Calculated properties

(101)-oriented anatase TiO2 with a clean surface, reaction HfCl4 → HfCl3* + Cl* (dissociative adsorption), surface cell area 1.16 nm²; r2SCAN+rVV10; Bader charge of the reacting Ti atom at the transition state: 2.33 e; Bader charge of the reacting O atom at the transition state: -1.26 e; Bader charge of the reacting Hf atom at the transition state: 2.50 e; Bader charge of the reacting Cl atom at the transition state: -0.60 e
clean (100)-oriented TiN surface, reaction Mo(PhEt)2 → Mo(PhEt)* + PhEt* (Mo(PhEt)2 = bis(ethylbenzene)molybdenum) at a full inhibitor layer of trimethoxy(propyl)silane (bound by Si(nPr)(OMe)3 → SiC5H13O2* + CH3O*; 1.7 per nm²), less one molecule per cell,, 1.78 nm² surface unit cell; r2SCAN+rVV10 (remark: a spectator ligand has slipped on or left its metal; an unconfirmed saddle; its electronic state is in doubt); Bader charge of the reacting Ti atom at the transition state: 1.81 e; Bader charge of the reacting N atom at the transition state: -1.80 e; Bader charge of the reacting Mo atom at the transition state: 1.13 e
clean (001) surface of C54-TiSi2, reaction C4H7O* → C3H7* + CO* at a full inhibitor layer of butanal (bound by butanal → C4H7O* + H*; 3.8 per nm²), 1.57 nm² surface unit cell; r2SCAN+rVV10 (remark: the slab has a lower form); Bader charge of the reacting Ti atom at the transition state: 1.49 e